DFT results

Calculations on CuPd$_{3}$Au$_{2}$Sn$_{8}$ (space group Pm) with DFT (r2SCAN) yield an average nearest-neighbor distance at the 8-coordinate Cu site of 2.747 Å.